Simulation summary

GGA-PBEsol gives ScMn2AlC (#123) (remark: doubtful: the cell and its end members may not have kept one structure) a formation energy referenced to the Pm-3m phases of Mn3AlC and Sc3AlC of 149.8 meV atom⁻¹.

HSEsol gives a (1 1 1)-oriented surface of K2PtCl6-type rubidium hexachlorotitanate(IV) (11.8 Å film) a calculated minimum vertical band gap of 3.557 eV.

GGA-PBE gives Ni2AlAs (#26) (remark: without LO-TO splitting) an ω_max(Γ) of 339 cm^-1.

GGA-PBEsol gives a two-dimensional (2D) nanosheet of InSbTe3 an average two-dimensional elastic modulus E_2D of 48.52 N/m.

GGA-PBE predicts that a neutral gallium vacancy defect (site 2 of 2) in defect chalcopyrite cadmium gallium telluride (35-atom cell) has an average outward relaxation of the first-neighbor shell around the defect of -0.554 Å and a maximum host-atom displacement of 0.800 Å.

HSE predicts that cubic perovskite rubidium trifluorocadmate has a calculated widest DOS gap near the Fermi level E_F of 5.221 eV and a calculated HOMO-LUMO energy gap ΔE_HL of 5.221 eV.

GGA-PBE predicts that a (1 0 0)-oriented surface of tetragonal zirconium(IV) oxide (5.4 Å film) has an electron affinity χ of 2.31 eV. Experimentally, ZrO2 (phase not stated) has an electron affinity of 2.07 eV.

r²SCAN predicts that an aluminum substitutional on iron (next to 4 Co, 4 Fe and 4 Pt) in Fe3CoPtNi (#99) (16.7% Al) has a DOS within ~0.4 eV of E_F of 0.619 states/eV per atom, a spin polarization near the Fermi level of -57.19 %, a net spin magnetization integrated over the cell of 20.8 μB and a maximum site-projected spin moment of 3.211 μB.

PBE+D3(BJ) gives In4TeSeS2 (#156) (under -1.5% of biaxial strain in the (0001) plane (on the ordered crystal's own axes)) an a-axis length of 3.976 Å and a unit-cell edge length c of 16.73 Å.

GGA-PBE predicts that a neutral scandium vacancy defect (site 2 of 2) in ordered Sc0.8Al0.2N (#166) (40-atom cell) has a calculated widest DOS gap near the Fermi level E_F of 0.525 eV and a calculated HOMO-LUMO energy gap ΔE_HL of 0.000 eV.

MACE-MPA-0 (machine-learned potential) predicts that a (0 0 1)-oriented surface of cubic lithium iodide (5.9 Å film) has a surface energy γ of 0.07 J m-2.

HSE predicts that a two-dimensional (2D) nanosheet of Hf2TiS6 (#12) (2 layers) has an electron affinity χ of 5.28 eV.

GGA-PBE gives a (1 0 0)-oriented surface of MnP-type nickel monosilicide (#62) (10.3 Å film) (remark: doubtful: it includes the strain energy of another functional's geometry) a surface energy γ of 2.09 J m-2.

GGA-PBEsol gives a (1 1 0)-oriented surface of InLiO (#123) (8.6 Å film) (remark: doubtful: it includes the strain energy of another functional's geometry) a surface energy γ of 0.55 J m-2.

DFT-LDA predicts that a neutral Hf-on-Nb antisite in Hf3Nb2Ga3 (P63/mcm) (32-atom cell) has a DOS within ~0.4 eV of E_F of 0.578 states/eV per atom.

r²SCAN gives NiAl7 (#187) a DOS within ~0.2 eV of E_F of 0.360 states/eV per atom.